AgCu2Pd [P4/mmm, no. 123] by HSE06 => frequency of the lowest Γ-point optical mode (negative values denote imaginary frequencies) 100.6 cm^-1
Pb2ZrCaO6 [P4mm, no. 99] by PBEsol => frequency of the lowest Γ-point optical mode (negative values denote imaginary frequencies) -89.70 cm^-1
Pt3Rb2S4 [Fmmm, no. 69], -3% biaxial strain in the (001) plane by PBEsol => frequency of the lowest Γ-point optical mode (negative values denote imaginary frequencies) 58.85 cm^-1, mean electronic dielectric constant ε∞ 6.461, n_avg (long-wavelength limit, mean over directions) 2.542
Nb3As2 [P4/m, no. 83] by SevenNet-l3i5 (machine-learned potential) => frequency of the lowest Γ-point optical mode (negative values denote imaginary frequencies) 53.87 cm^-1
Zn2Os4HfGe [P4/mmm, no. 123] by MACE-MPA-0 (machine-learned potential) => frequency of the lowest Γ-point optical mode (negative values denote imaginary frequencies) 63.31 cm^-1
ludlockite Fe4PbAs10O22, -0.5% biaxial strain in the (001) plane by rVV10 (remark: not the ground state) => frequency of the lowest Γ-point optical mode (negative values denote imaginary frequencies) 36.24 cm^-1
Pb2Cd2SnSe5 [C2/m] by MACE-MPA-0 (machine-learned potential) => frequency of the lowest Γ-point optical mode (negative values denote imaginary frequencies) 22.61 cm^-1
Mo4Co3Ir3 [P3m1] by MACE-MPA-0 (machine-learned potential) => frequency of the lowest Γ-point optical mode (negative values denote imaginary frequencies) -38.68 cm^-1
Al3LaMg4 [P4/mmm, no. 123] by PBEsol => frequency of the lowest Γ-point optical mode (negative values denote imaginary frequencies) 86.19 cm^-1
AuAgBaSiTe3Se [P1, no. 1] by PET-OMat-S (machine-learned potential) => frequency of the lowest Γ-point optical mode (negative values denote imaginary frequencies) 23.65 cm^-1
C4H14Cl2CoN2O6 [P2_1/c, no. 14] by PBEsol => frequency of the lowest Γ-point optical mode (negative values denote imaginary frequencies) 51.12 cm^-1
CuPtRhTi [Pmmm, no. 47] by SG4 => frequency of the lowest Γ-point optical mode (negative values denote imaginary frequencies) 131.7 cm^-1
Cu8PtCo2 [C2/m, no. 12] by EAM (force field) => frequency of the lowest Γ-point optical mode (negative values denote imaginary frequencies) 96.85 cm^-1
Ru6AgNi [P2/m, no. 10] by r2SCAN => frequency of the lowest Γ-point optical mode (negative values denote imaginary frequencies) 72.44 cm^-1
C7H3F2N [P2_1/m, no. 11], at 3 GPa by PET-OMAD-S+D3(BJ) (machine-learned potential) => frequency of the lowest Γ-point optical mode (negative values denote imaginary frequencies) 35.49 cm^-1
Pt2FePd [Imm2] by SevenNet-0 (machine-learned potential) => frequency of the lowest Γ-point optical mode (negative values denote imaginary frequencies) -62.28 cm^-1
Ga4CdSb4Se [R3m, no. 160] by PET-MAD-S 1.6 (machine-learned potential) => frequency of the lowest Γ-point optical mode (negative values denote imaginary frequencies) 30.26 cm^-1
SnPt6Ta [P4/mmm, no. 123] by PBEsol => frequency of the lowest Γ-point optical mode (negative values denote imaginary frequencies) 59.07 cm^-1
Mo2Ti5 [I4/mmm, no. 139] by SevenNet-l3i5 (machine-learned potential) (remark: doubtful: it relaxed to a cell whose proportions differ from the given one's by over 8%) => frequency of the lowest Γ-point optical mode (negative values denote imaginary frequencies) 56.73 cm^-1
In2Au6Ge [C2/m, no. 12] by r2SCAN => frequency of the lowest Γ-point optical mode (negative values denote imaginary frequencies) -38.08 cm^-1
NbTa2TiO8 [C222, no. 21] by SevenNet-l3i5 (machine-learned potential) => frequency of the lowest Γ-point optical mode (negative values denote imaginary frequencies) -167.4 cm^-1
Co2MoHf3Ge3 [Amm2, no. 38] by SevenNet-0 (machine-learned potential) => frequency of the lowest Γ-point optical mode (negative values denote imaginary frequencies) 70.45 cm^-1
PbGeSi4N8 [I-4] by BEEF-vdW => frequency of the lowest Γ-point optical mode (negative values denote imaginary frequencies) 115.5 cm^-1
CuAg [P4/mmm, no. 123] by r2SCAN => frequency of the lowest Γ-point optical mode (negative values denote imaginary frequencies) 142.5 cm^-1